formula, symmetry, system, theory, result
Sc10Tl3Sb3, P-62m, -, r²SCAN, formation energy -0.69 eV/atom
Rb2Li2GeO4, P-1, -, r²SCAN, shear modulus 24 GPa; Young's modulus 62 GPa
Ba3NiO4, R-3c, -, "harmonic phonons (r²SCAN, with PBEsol+U's Born charges)", "lowest optical phonon at Γ (negative if imaginary) by r2SCAN -417 cm⁻¹; highest phonon at Γ without the LO shift by r2SCAN 607 cm⁻¹; lowest phonon among the waves that double the cell (negative if imaginary) by r2SCAN -385 cm⁻¹; most imaginary phonon (negative, or 0 if there is none) by r2SCAN -417 cm⁻¹; top of the phonon spectrum by r2SCAN 626 cm⁻¹"
MgPd5, R32, -, isotropic Eliashberg theory in r²SCAN, superconducting temperature by isotropic Eliashberg theory in r2SCAN 0.0 K
Pd8In2Po, P4/mmm, -, "the Boltzmann equation for a metal (r²SCAN, scaled by Ziman's formula, with PBEsol's spin-orbit correction)", "phonon-limited resistivity at 77 K by Ziman's formula in r2SCAN, with any correction for spin-orbit coupling 5.34 μΩ cm"
ordered MgTe0.5S0.5, R3m, -, r²SCAN+rVV10, density 3.14 g/cm³; energy above competing phases 97 meV/atom; cohesive energy 3.57 eV/atom
zinc-blende BeSe, F-43m, temperature: 600, r²SCAN+rVV10, lattice thermal conductivity in its best direction at 600 K by the Boltzmann equation in r2SCAN 53.83 W/(m K); mean lattice thermal conductivity with one isotope of each element at 600 K by the Boltzmann equation in r2SCAN 77.56 W/(m K); share of the heat-carrying phonons' scattering that is by four-phonon collisions at 600 K by the Boltzmann equation in r2SCAN 23.7 %; free path beyond which half of the heat is carried at 600 K by the Boltzmann equation in r2SCAN 68.9 nm; lattice thermal conductivity along a at 600 K by the Boltzmann equation in r2SCAN 53.83 W/(m K); lattice thermal conductivity along b at 600 K by the Boltzmann equation in r2SCAN 53.83 W/(m K)
Ni2Ge (dinickel germanide), P63/mmc, "(10-13) facet, treated as non-magnetic", r²SCAN, surface energy 1.57 J/m2